Computed values

With PBE+D3(BJ), we obtain for O₈Sn₃Zn₂ (space group #12) (at 4.5 GPa) a V/N of 12.4 Å3/atom.
Calculations on GaO₃Sc (space group #62) with PET-MAD-S 1.6 (machine-learned potential) yield a V/N of 10.1 Å3/atom.
With r²SCAN+SOC, we obtain for BC₂Li₂ (space group #139) a V/N of 9.8 Å3/atom.
With MACE-MPA-0 (machine-learned potential), we obtain for CoFe₃Ni₈ (space group #47) ((100) plane strained biaxially by -1.5%) a V/N of 11.0 Å3/atom.